Calculated properties

rev-vdW-DF2 predicts that the neutral tellurium vacancy (site 2 of 2) in trigonal Rh$_{2}$Te [P31m, #157] (supercell size: 27 atoms) has a density of states N(E) averaged over approximately E$_{F}$ ± 0.4 eV of 0.927 states/eV per atom. HSE06 gives Si substituting for As (4-fold site) in Ca2AgCu4As3 [C222] (1 in 9) a density of states N(E) averaged over approximately E$_{F}$ ± 0.4 eV of 0.210 states/eV per atom. HSE06 gives neutral antisite palladium on the magnesium sublattice in cubic CuPdZrMg [F-43m, #216] (supercell size: 32 atoms) a density of states N(E) averaged over approximately E$_{F}$ ± 0.4 eV of 0.588 states/eV per atom. HSE06 gives gold incorporated on the platinum sublattice in tetragonal Ga$_{3}$PtSr [I4mm, #107] (1/5 substitution) a density of states N(E) averaged over approximately E$_{F}$ ± 0.4 eV of 0.359 states/eV per atom. r²SCAN-L predicts that monoclinic NiAl$_{4}$ [C2/m, #12] has a density of states N(E) averaged over approximately E$_{F}$ ± 0.4 eV of 0.350 states/eV per atom. PBEsol gives mercury incorporated on the aluminum sublattice in rhombohedral AlRu$_{4}$Nb$_{2}$Ti [R-3m, #166] (1/4 substitution) a density of states N(E) averaged over approximately E$_{F}$ ± 0.4 eV of 0.568 states/eV per atom. LDA predicts that tantalum incorporated on the calcium sublattice in hexagonal Co$_{5}$Ca [P6/mmm, #191] (1/6 substitution) has a density of states N(E) averaged over approximately E$_{F}$ ± 0.4 eV of 1.498 states/eV per atom, a degree of spin polarisation around E$_{F}$ of -65.25 %, a total spin magnetic moment of the cell of 43.27 μ_B and a largest atomic spin magnetic moment of 1.588 μ_B. LDA predicts that arsenic incorporated on the tellurium sublattice (3-fold site) in monoclinic HfCu$_{2}$Rb$_{2}$Te$_{4}$ [C2/m, #12] (8.33% As doping) has a density of states N(E) averaged over approximately E$_{F}$ ± 0.4 eV of 0.195 states/eV per atom. HSE03 gives a neutral gallium interstitial in triclinic Ga$_{2}$La$_{8}$Si [P-1, #2] (supercell size: 33 atoms) a density of states N(E) averaged over approximately E$_{F}$ ± 0.4 eV of 0.895 states/eV per atom. LDA predicts that In substituting for Au in SrMgAu2Ge2 [C2/m] (1 in 8) has a density of states N(E) averaged over approximately E$_{F}$ ± 0.4 eV of 0.380 states/eV per atom. PBEsol gives bismuth incorporated on the sulfur sublattice in famatinite (Cu$_{3}$SbS$_{4}$) (1/16 substitution) a density of states N(E) averaged over approximately E$_{F}$ ± 0.4 eV of 0.376 states/eV per atom. r2SCAN predicts that aluminum incorporated on the nickel sublattice in hexagonal Ag$_{3}$Ni$_{2}$La [P6/mmm, #191] (1/12 substitution) has a density of states N(E) averaged over approximately E$_{F}$ ± 0.4 eV of 0.555 states/eV per atom. r²SCAN+SOC gives tetragonal AlAgAu$_{2}$ [P4/mmm, #123] a density of states N(E) averaged over approximately E$_{F}$ ± 0.4 eV of 0.267 states/eV per atom. r²SCAN+D3(BJ)-ATM predicts that the neutral platinum vacancy (10-fold site) in tetragonal SnPt$_{5}$Sb [P4/mmm, #123] (supercell size: 28 atoms) has a density of states N(E) averaged over approximately E$_{F}$ ± 0.4 eV of 0.363 states/eV per atom. PBEsol predicts that a neutral antimony interstitial in hexagonal Ba$_{5}$Sb$_{3}$ [P6$_{3}$/mcm, #193] (supercell size: 32 atoms) has a density of states N(E) averaged over approximately E$_{F}$ ± 0.4 eV of 0.345 states/eV per atom. r²SCAN+SOC gives neutral antisite silver on the indium sublattice in monoclinic In$_{2}$Ag$_{6}$Au [C2/m, #12] (supercell size: 36 atoms) a density of states N(E) averaged over approximately E$_{F}$ ± 0.4 eV of 0.274 states/eV per atom.